First-principles data

r²SCAN gives monoclinic Y₃AuO₆ (space group C2/m, #12) a shear modulus G of 60 GPa and a modulus of elasticity of 159 GPa. r²SCAN gives tetragonal Mn₆Sn₂C₃ (space group P4₂/m, #84) a shear modulus G of 50 GPa and a modulus of elasticity of 129 GPa. r²SCAN predicts that cubic TiSi₃₁ (space group I4̄3m, #217) has a shear modulus G of 55 GPa and a modulus of elasticity of 137 GPa. r2SCAN+rVV10 predicts that monoclinic Tl₂HgCdInTa₃O₁₄ (space group C2/c, #15) has a shear modulus G of 68 GPa and a modulus of elasticity of 180 GPa. GGA-PBEsol predicts that hexagonal Ta₃AsS₆ (space group P6₃/mcm, #193) has a shear modulus G of 56 GPa and a modulus of elasticity of 132 GPa. r²SCAN predicts that triclinic Rb₅Ba₃WSb₃O₁₆ (space group P1, #1) has a shear modulus G of 19 GPa and a modulus of elasticity of 50 GPa. r²SCAN gives Mg5Ta4O15 (space group P1) a shear modulus G of 93 GPa and a modulus of elasticity of 236 GPa. r²SCAN gives tetragonal Ni₄GaSi₇ (space group I4̄2m, #121) a shear modulus G of 74 GPa and a modulus of elasticity of 194 GPa.